formula	theory	remark	Ead from the free atom, after surface incorporation or rearrangement [eV]
single W adatom on 1 ML pseudomorphic Cu/Rh(111)	DFT (PBEsol)	the same calculation in r2SCAN+rVV10 missed its lab check on metal adatoms; the added element's arrangement is assumed; one such structure, met by chance	-7.732
Nb/Ni(100), single adatom at a close-packed step	RPBE	the same calculation in r2SCAN+rVV10 missed its lab check on metal adatoms; one such structure, met by chance	-6.584